At the vdW-DF-cx level, CuAg₄La₅ (P4/mmm) shows an electronic DOS in a window of about ±0.2 eV centered on the Fermi energy of 1.126 states/eV per atom.

According to HSE12s, MnCuYGe₂ (I4̄m2) has an electronic DOS in a window of about ±0.4 eV centered on the Fermi energy of 0.281 states/eV per atom, a near-EF spin polarization of -38.97 % and a maximum spin magnetic moment on a single atom of 4.206 μB.

According to r2SCAN+D3(BJ), a 2D slab of RhSbSe₄ (C2/m) (N = 3 layers) has a CBM depth below vacuum of 4.96 eV.

At the DFT (PBEsol) level, the In_{Ti} defect in Mo₂TiSi₂C₅ (R3m) (substituted fraction x = 1/4) shows a substitution energy of 3.08 eV.

According to HSE06 hybrid DFT, the (100) surface of ZnPdSrGe₂ (I4̄m2) (6.4 Å thin film) has a calculated E_gap of 0.00 eV.

At the r2SCAN meta-GGA level, Li substituting for Hg (site 6 of 7) in Hg7Se3Te4 (Cm) (1 in 21) shows a substitution energy of -1.26 eV.

At the r2SCAN+D3(BJ) level, PtSnS4 (C2/m) shows a shear modulus (VRH average) of 29.94 GPa, an E_Hill of 73.89 GPa and an isotropic Poisson ratio (VRH) of 0.234.

At the r2SCAN meta-GGA level, CdMg₇Si₄ (P4̄3m) shows a mixing energy relative to Mg₂Si and Cd₂Si in the Fm3̄m structure of -6.332 meV atom⁻¹.

According to DFT (PBEsol), O substituting for N (next to 2 Hf, 2 Ti and 2 V) in Hf2Ti3VN6 (Pm) (1 in 12) (remark: doubtful) has a substitution energy of -1.63 eV.

According to HSE06 hybrid DFT, Ir₃Nb (P6₃/mmc) (remark: doubtful: it includes the strain energy of another functional's geometry) has a formation energy per atom of -0.78 eV atom⁻¹.

In the lab, bulk GaAu (B31, Pnma) shows a band gap of 0 eV (a metal, no gap). At the r2SCAN meta-GGA level, the (100) surface of GaAu (Pnma) (12.1 Å thin film) shows a calculated E_gap of 0.00 eV.

According to HISS, SnAlMn₄C₂ (P6̄m2) (remark: not the ground state) has an electronic DOS in a window of about ±0.4 eV centered on the Fermi energy of 0.293 states/eV per atom, a near-EF spin polarization of 17.37 % and a maximum spin magnetic moment on a single atom of 3.468 μB.